Formula; Symmetry; Case; Theory; Result
alpha-Ge3N4; -; -; LDA; volume per atom 12.2 Å³ per atom
Ta2PdS6; -; isolated sheet; PBE; E_vac − EF 5.49 eV
Zn3SSe2; P3m1, No. 156; neutral Se_{S} defect, periodic cell with 24 atoms; PBE; "mean radial shift ⟨Δr⟩ of the defect's first neighbours (negative if inward) 0.080 Å; largest displacement of a host atom 0.101 Å"
ScZnAlO4; R3m, No. 160; -; SevenNet-l3i5 (machine-learned potential); ΔHf -2.74 eV/atom